DFT results

At the DD-PBE0 on HSE06 geometries level, Cr on Ga's site in InGaZnO4 (P2/m) (Ga and Zn ordered in rows, charge +2, spin 1/2, about Cs symmetry, nucleus: In with 6 O at 2.14 to 2.40 Å, 3.61 Å from the atom with the most spin) shows a quadrupolar coupling constant CQ of ¹¹⁵In of 253 MHz and an integrated spin magnetization in the atom's Voronoi volume of 0.000 electrons.

According to HSE, substitutional N on the O site in bixbyite indium oxide (charge +3, spin 1, about C1 symmetry, nucleus: In with 5 O at 2.09 to 2.17 Å, 2.58 Å from the atom with the most spin) has a quadrupolar coupling constant CQ of ¹¹⁵In of 210 MHz, an EFG asymmetry (Vxx − Vyy)/Vzz of 0.22, an integrated spin magnetization in the atom's Voronoi volume of 0.013 electrons, an atomic s spin population ρs (PAW sphere) of -0.002 electrons, a local p-channel spin population (PAW-sphere projection) of 0.002 electrons and a d-orbital spin population in the atom's PAW sphere of 0.007 electrons.